HSE12 predicts that SnTe2 in R-3m, no. 166 (in the TiTe2 lattice) has a calculated electronic band gap of 0.0 eV.
BLYP gives K2LaYO4 in P2/m a calculated electronic band gap of 3.7 eV.
DFT-HSE06 gives A15 AuV3 in Pm-3n, no. 223 (remark: doubtful: it includes the strain energy of another functional's geometry) an enthalpy of formation of 0.0 eV/atom.
DFT-PBEsol predicts that BiCuSrS3 in Cmcm, no. 63 has a static dielectric constant of 34.
DFT-HSE06 predicts that CuAuK2Te2 in P-6m2, no. 187 has a calculated lowest direct bandgap of 0.354 eV.
DFT (LDA) predicts that ZnLiCsS2 in C2/c, no. 15 has an atomic volume of 22 Å³ per atom.
DFT-r2SCAN predicts that Be4CdS2Se3 in Imm2, no. 44 ([010] axis strained by +3%, remaining dimensions unchanged) has a static dielectric constant of 9.
DFT-PBEsol predicts that ZnCd6Se3Te4 in R3m, no. 160 has a c33 of 77.53 GPa, a c44 of 13.18 GPa, a polycrystalline Poisson's ratio ν (Hill average) of 0.349, a longitudinal sound speed in the polycrystalline material of 3.405 km/s, a transverse acoustic velocity vT in polycrystalline form of 1.641 km/s and a Debye temperature from elastic constants of 175.6 K.